{"formula": "hydroxylated monoclinic ZrO2(-111), with 4.5 bridging OH per nm²", "case": "reaction O-H* + ZrCp(NMe2)3 → O-Zr(C5H5)(NMe2)2* + HNMe2 (first ligand exchange), 1.33 nm² cell", "xc": "r2SCAN+rVV10", "remark": "not checked against measurements; a more strongly bound state lies off this path", "pre-reaction adsorption energy, negative when bound [eV]": -1.42}
{"formula": "β-Si3N4(0001) with 6.0 NH2 and 6.0 NH per nm²", "case": "etch step (*N)2Si(OH)2 + H2O(g) → (*N)Si(OH)3 + *NH (H2O breaking the Si-N back bond; once the site has reacted with 1 H2O; the site also has a dative bond to *NH2), 1.50 nm² cell", "xc": "r2SCAN+rVV10", "remark": "not checked against measurements", "binding energy of the reactant on the surface before reaction (negative if bound) [eV]": -0.59}
{"formula": "clean Si(001)-(2×1)", "case": "reaction Si3H8(g) → SiH(SiH3)2* + H* (dissociative adsorption) at the two atoms of one dimer (bare Ge and bare Ge), 2.36 nm² cell", "xc": "r2SCAN+rVV10", "remark": "not checked against measurements", "pre-reaction adsorption energy, negative when bound [eV]": -0.76, "reaction energy ΔE, separated reactants → product [eV]": -2.19}
{"formula": "Si(100)-(2×1) with one OH and one H on each dimer, all OH on the same side of the dimer row", "case": "etch step (*Si)2(*SiH)Si(OH) + H2O(g) → (*Si)2Si(OH)2 + *SiH2 (H2O breaking the Si-Si dimer bond), 1.18 nm² cell", "xc": "HSE06-D3(BJ)//r2SCAN+rVV10", "remark": "not checked against measurements", "binding energy of the reactant on the surface before reaction (negative if bound) [eV]": -0.63, "ΔE_rxn (separated reactants → product) [eV]": -0.88}
{"formula": "amorphous SiO₂ with 4.1×10¹⁴ F atoms/cm²", "case": "ligand transfer F* + BCl3 → Cl* + BFCl2, which hands Cl to a top Si atom (originally bonded to 3 O and 1 F), 1.45 nm² cell", "xc": "HSE06-D3(BJ)//r2SCAN+rVV10", "remark": "not checked against measurements; one patch of a glass that a learned potential made", "binding energy of the reactant on the surface before reaction (negative if bound) [eV]": -0.52, "net reaction energy including product desorption, relative to the separated reactants [eV]": -0.07, "ΔE from separated reactants to adsorbed products, prior to desorption [eV]": -0.27, "ΔE_des of the gaseous product [eV]": 0.20}
{"formula": "otherwise hydrogen-terminated 4H-SiC(000-1) surface with steps one bilayer high", "case": "reaction SiCl3CH3(g) → SiCl2CH3* + Cl* (dissociative adsorption; SiCl2CH3 goes to the C atom and Cl to the Si atom) at an atom of a step's edge and the lower terrace's nearest (bare Si and bare C), 2.62 nm² cell", "xc": "RPBE//r2SCAN+rVV10", "remark": "not checked against measurements", "pre-reaction adsorption energy, negative when bound [eV]": 0.14, "reaction energy ΔE, separated reactants → product [eV]": 0.71}
{"formula": "amorphous InGaZnO₄ with an OH coverage of 6.9 nm⁻²", "case": "etch step HF(g) → F (on 1 In) + H (on 1 O) (HF splitting its H-F bond, starting over Zn and O), 1.16 nm² cell", "xc": "HSE06-D3(BJ)//r2SCAN+rVV10", "remark": "not checked against measurements; one patch of a glass that a learned potential made; the surface is metastable, as it has a lower form", "binding energy of the reactant on the surface before reaction (negative if bound) [eV]": -0.78, "ΔE_rxn (separated reactants → product) [eV]": -0.74}
{"formula": "otherwise H-covered GaN(0001)", "case": "reaction NH3(g) + C2H5* → NH2* + C2H6(g) (exchange with a surface group; the molecule's H atom bonds to the surface group's C atom, and the rest of the molecule stays on the surface) at a surface Ga atom, H on three top atoms in four, a neighbouring Ga bears H, 1.05 nm² cell", "xc": "rev-vdW-DF2//r2SCAN+rVV10", "remark": "not checked against measurements", "pre-reaction adsorption energy, negative when bound [eV]": -1.71, "overall reaction energy, from separated reactants to separated products [eV]": -0.65, "energy of the adsorbed products relative to the separated reactants, before desorption [eV]": -1.01, "energy of desorption of the gaseous product [eV]": 0.36}
{"formula": "Mo(110), with half a layer of O in threefold hollows (2×1)", "case": "reaction ZnEt2 → ZnEt* + Et* (dissociative adsorption), 1.12 nm² cell", "xc": "RPBE//r2SCAN+rVV10", "remark": "not checked against measurements", "pre-reaction adsorption energy, negative when bound [eV]": 0.48, "reaction energy ΔE, separated reactants → product [eV]": -0.23}
{"formula": "amorphous Si₂N₂O with 1.7 × 10¹⁴ NH₂/cm², 3.4 × 10¹⁴ OH/cm² and 3.4 × 10¹⁴ NH/cm²", "case": "etch step (*NH)2(*O)Si(OH) + H2O(g) → (*NH)(*O)Si(OH)2 + *NH2 (H2O breaking the Si-N back bond), at the Si that starts bonded to O at 1.62, O at 1.66, N at 1.70 and N at 1.73 Å, whose 1.73 Å bond breaks, 1.18 nm² cell", "xc": "RPBE//r2SCAN+rVV10", "remark": "not checked against measurements; one patch of a glass that a learned potential made; one site of one small amorphous model; the surface is metastable, as it has a lower form", "initial-state adsorption energy E_ad (negative for binding) [eV]": -0.28, "net energy change from non-interacting reactants to product at the preferred site among those tested [eV]": -0.27}
{"formula": "otherwise H-terminated Ge(110)", "case": "reaction PH2C(CH3)3(g) → PHC(CH3)3* + H* (dissociative adsorption) at two bonded surface atoms (bare Ge and bare Ge), 1.36 nm² cell", "xc": "HSE06-D3(BJ)//r2SCAN+rVV10", "remark": "not checked against measurements", "pre-reaction adsorption energy, negative when bound [eV]": -1.57, "reaction energy ΔE, separated reactants → product [eV]": -1.56}
{"formula": "amorphous Al₂O₃ with 7.2×10¹⁴ F atoms/cm²", "case": "ligand transfer F* + Si(CH3)4 → CH3* + SiF(CH3)3, which hands CH3 to a top Al atom (originally bonded to 2 O and 2 F), 1.11 nm² cell", "xc": "rev-vdW-DF2//r2SCAN+rVV10", "remark": "not checked against measurements; one patch of a glass that a learned potential made; the surface is metastable, as it has a lower form", "binding energy of the reactant on the surface before reaction (negative if bound) [eV]": -0.40, "ΔE from separated reactants to adsorbed products, prior to desorption [eV]": -0.08, "energy of reaction from isolated reactants to desorbed products, with the surface in its most stable structure found [eV]": 0.20}
{"formula": "hydroxylated monoclinic HfO₂(-111) with 2.3 terminal and 2.3 bridging OH/nm²", "case": "reaction O-H* + Hf(MeCp)2Me(OMe) → O-Hf(MeCp)2(OMe)* + CH4 (first ligand exchange), 1.31 nm² cell", "xc": "HSE06-D3(BJ)//r2SCAN+rVV10", "remark": "not checked against measurements", "pre-reaction adsorption energy, negative when bound [eV]": -1.84, "E(separated products, best site found) − E(separated reactants) [eV]": -3.54}